Computed values

According to PBEsol, intermetallic MnCoPdNi [#47] (-1% (001) biaxial strain) has a net moment of 1.33 μB/atom.